## CaMn4O8 (P-1)
r²SCAN, with a whole hole results
cross-section at the first peak of the O K edge with a whole hole: 0.939 Mb
first peak of the O K edge with a whole hole: 530.0 eV
first inflection of the O K edge with a whole hole: 529.5 eV
tallest peak of the O K edge with a whole hole: 530.0 eV

## triclinic BaMnP2O7 (P-1)
r²SCAN, with a whole hole results
cross-section at the first peak of the O K edge with a whole hole: 1.601 Mb
first peak of the O K edge with a whole hole: 536.7 eV
first inflection of the O K edge with a whole hole: 535.1 eV
tallest peak of the O K edge with a whole hole: 536.7 eV

## monoclinic LiCrP2O7 (P21)
r²SCAN, with a whole hole results
cross-section at the first peak of the O K edge with a whole hole: 1.626 Mb
first peak of the O K edge with a whole hole: 536.68 eV
first inflection of the O K edge with a whole hole: 532.1 eV
tallest peak of the O K edge with a whole hole: 536.7 eV